First-principles data

formula  space group  method  mean Bader atomic volume of cesium [Å³]  mean Bader atomic volume of iron [Å³]  mean Bader atomic volume of vanadium [Å³]  mean Bader atomic volume of sulfur [Å³]
Cs2FeVS4  Fddd, No. 70  r2SCAN+rVV10  37.7  12.6  10.1  33.4